| compound | system | method | remark | result |
|---|---|---|---|---|
| W (110), bare | (cyclopentadienyl)tris(dimethylamido)hafnium adsorbed on a full inhibitor layer of 1,2,4-triazole (bound by triazole → C2H3N3*; 2.7 per nm²), less one molecule per cell,, 1.48 nm² cell | transition-state theory on optB88-vdW//r²SCAN+rVV10 | not checked against measurements; with estimated vibrations | Arrhenius Ea for molecular desorption at 250 °C 2.16 eV; 150 °C rate constant for desorption as the intact molecule, as log10(k/s⁻¹) -1.7; 250 °C rate constant for desorption as the intact molecule, as log10(k/s⁻¹) 3.2; 350 °C rate constant for desorption as the intact molecule, as log10(k/s⁻¹) 6.5 |
| amorphous SiO2 with 4.1 OH per nm² | bis(ethylcyclopentadienyl)ruthenium adsorbed on a full inhibitor layer of benzotriazole (bound by benzotriazole + OH* → C6H4N3* + H2O; 2.1 per nm²), 1.45 nm² cell | transition-state theory on optB88-vdW//r²SCAN+rVV10 | not checked against measurements; one patch of a glass that a learned potential made; the slab has a lower form; with estimated vibrations | Arrhenius Ea for molecular desorption at 250 °C 1.23 eV; 150 °C rate constant for desorption as the intact molecule, as log10(k/s⁻¹) 3.6; 250 °C rate constant for desorption as the intact molecule, as log10(k/s⁻¹) 6.4; 350 °C rate constant for desorption as the intact molecule, as log10(k/s⁻¹) 8.3 |
| amorphous Si3N4 surface with 4.3 NH2 nm⁻² and 4.3 NH nm⁻² | (cyclopentadienyl)tris(dimethylamido)hafnium adsorbed on a full inhibitor layer of CF3COOH (bound by CF3COOH + NH2* → C2O2F3* + NH3; 3.4 per nm²), less one molecule per cell,, 1.16 nm² cell | transition-state theory on optB88-vdW//r²SCAN+rVV10 | not checked against measurements; one patch of a glass that a learned potential made; the slab has a lower form; with estimated vibrations | Arrhenius Ea for molecular desorption at 250 °C 1.20 eV; 150 °C rate constant for desorption as the intact molecule, as log10(k/s⁻¹) 4.8; 250 °C rate constant for desorption as the intact molecule, as log10(k/s⁻¹) 7.5; 350 °C rate constant for desorption as the intact molecule, as log10(k/s⁻¹) 9.4 |
| Ru (0001), bare | Hf(NO3)4 adsorbed on a full inhibitor layer of acetic acid (bound by AcOH → C2H3O2* + ½ H2; 7.6 per nm²), 1.57 nm² cell | transition-state theory on r²SCAN+rVV10 | not checked against measurements; the adsorbed precursor is ionized, so this holds only at about one per cell; with estimated vibrations | Arrhenius Ea for molecular desorption at 250 °C 0.73 eV; log10 of the prefactor of molecular desorption in s⁻¹ at 250 °C 17.7; 150 °C rate constant for desorption as the intact molecule, as log10(k/s⁻¹) 8.9; 250 °C rate constant for desorption as the intact molecule, as log10(k/s⁻¹) 10.6; 350 °C rate constant for desorption as the intact molecule, as log10(k/s⁻¹) 11.7 |
| amorphous Al2O3 with 7.2 OH/nm² | MoO2Br2 adsorbed, 1.11 nm² cell | transition-state theory on ωB97M-V//r²SCAN+rVV10 | not checked against measurements; includes a surface proton's move; one patch of a glass that a learned potential made; the slab has a lower form | Arrhenius Ea for molecular desorption at 250 °C 1.66 eV; 150 °C rate constant for desorption as the intact molecule, as log10(k/s⁻¹) -1.4; 250 °C rate constant for desorption as the intact molecule, as log10(k/s⁻¹) 2.4; 350 °C rate constant for desorption as the intact molecule, as log10(k/s⁻¹) 4.9; 450 °C rate constant for desorption as the intact molecule, as log10(k/s⁻¹) 6.7 |
| amorphous HfO2 with 6.7 OH/nm² | tetrakis(tert-butoxo)hafnium adsorbed on a full inhibitor layer of bis(dimethylamino)dimethylsilane (bound by SiMe2(NMe2)2 + H* → SiC4H12N* + C2H7N; 1.7 per nm²), 1.19 nm² cell | transition-state theory on rev-vdW-DF2//r²SCAN+rVV10 | not checked against measurements; crowded by its periodic images; one patch of a glass that a learned potential made; with estimated vibrations | Arrhenius Ea for molecular desorption at 250 °C 0.81 eV; 150 °C rate constant for desorption as the intact molecule, as log10(k/s⁻¹) 11.1; 250 °C rate constant for desorption as the intact molecule, as log10(k/s⁻¹) 13.0 |